According to PBEsol on HSE06 geometries, an O vacancy with added H (charge +3; 3.0 Å into the amorphous InGaZnO4 from the interface; nearest its centre are H at 0.0 Å, O at 1.0 Å and Zn at 2.4 Å) in a stack of amorphous InGaZnO4 with an amorphous SiO2 overlayer (remark: atoms' shifts narrowly missed their lab check; one small model of the interface; includes a wider rearrangement of the stack; an unsure alignment; atoms move off their sites; the passivant doesn't stay bonded at the defect) has an initial-state Ga 2p binding-energy shift caused by the defect (one atom 3.4 Å from the defect's centre) of -0.17 eV, an initial-state O 1s binding-energy shift caused by the defect (one atom 3.4 Å from the defect's centre) of -0.48 eV, an initial-state O 1s binding-energy shift caused by the defect (one atom 3.7 Å from the defect's centre) of 0.51 eV and an initial-state In 3d binding-energy shift caused by the defect (one atom 3.8 Å from the defect's centre) of 0.09 eV. At the PBEsol on HSE06 geometries level, a Ga vacancy with added 3 H (charge +3; spin moment 1 μB; 2.4 Å into the amorphous InGa3Zn2O8 from the interface; nearest its centre are In at 1.2 Å, O at 1.4 Å and H at 2.0 Å) in a stack of amorphous InGa3Zn2O8 with an amorphous HfO2 overlayer (remark: atoms' shifts narrowly missed their lab check; one small model of the interface; includes a wider rearrangement of the stack; an unsure alignment; atoms move off their sites) shows an initial-state Ga 2p binding-energy shift caused by the defect (one atom 3.8 Å from the defect's centre) of 0.07 eV, an initial-state Zn 2p binding-energy shift caused by the defect (one atom 3.8 Å from the defect's centre) of 0.33 eV, an initial-state O 1s binding-energy shift caused by the defect (one atom 4.0 Å from the defect's centre) of 0.44 eV, an initial-state O 1s binding-energy shift caused by the defect (one atom 4.2 Å from the defect's centre) of -0.01 eV, an initial-state O 1s binding-energy shift caused by the defect (one atom 4.4 Å from the defect's centre) of 0.34 eV and an initial-state Zn 2p binding-energy shift caused by the defect (one atom 4.6 Å from the defect's centre) of 0.37 eV.